DFT results

Cd2OS (space group Pnma), substitutional copper on the cadmium site (4-fold site), 1 of 16 replaced | DFT-HSE06 (remark: doubtful: it includes the strain energy of another functional's geometry) | substitution energy 1.5 eV
Zr2Zn2GaAl (space group P-6m2) | DFT-PBEsol (remark: without LO-TO splitting) | top optical phonon 359 cm⁻¹
TaCrGe, (10-10) film, about 12 Å thick (on the ordered crystal's own axes), with W for the outermost Ta | HISS | density of states within about 0.2 eV of the Fermi level 0.256 states/eV per atom | spin polarisation near the Fermi level -6.12 % | largest spin moment on one atom 3.145 μB
(0001)-oriented RhCu2 surface (space group P-3m1), 6.3 Å thick film | OFR2 | density of states within about 0.2 eV of the Fermi level 1.163 states/eV per atom
Ti2As, (001) film, about 14 Å thick, with Nb for the outermost Ti | DFT-r2SCAN | work function 3.4 eV
TiMo3Se4Te4 (space group P3m1), neutral Mo vacancy (site 2 of 3), 36-atom cell | r2SCAN+rVV10 | mean outward shift of the defect site's first shell of neighbours 0.067 Å | largest shift of a host atom 0.235 Å
CoPt, thin (001)-oriented layer, approximately 7 Å thick, with Rh on the outermost Pt sites | r2SCAN+SOC | largest spin moment on one atom 2.053 μB | largest orbital moment on one atom, in size 0.078 μB
1T-TiTe2 (space group P-3m1), substitutional iridium on the titanium site, 1 of 9 replaced | DFT-HSE06 (remark: doubtful: it includes the strain energy of another functional's geometry) | substitution energy 1.6 eV
AsS2 (space group P21), Ni substituting for S (site 4 of 8), 1 in 16 | PBEsol+DMFT | largest lasting moment of a d shell in the paramagnet 0.000 μB | largest instantaneous moment of a d shell 0.676 μB
YbCu2Si2 (space group I4/mmm), (100) surface, 3.9 Å film | DFT-r2SCAN (remark: doubtful) | density of states within about 0.2 eV of the Fermi level 1.658 states/eV per atom
TiNb2Al9 (space group Fmmm), neutral niobium vacancy defect, pure-element reservoirs, 36-atom supercell | DFT-PBEsol | defect formation energy 2.6 eV
Ba2RuAlO6 (space group R-3m), neutral oxygen vacancy defect (site 2 of 2), 40 atoms/cell | DFT-HSE06 (remark: not the ground state) | computed widest gap near the Fermi level 0.372 eV | computed gap between filled and empty levels 0.175 eV | net spin moment of the cell 10 μB | largest spin moment on one atom 1.790 μB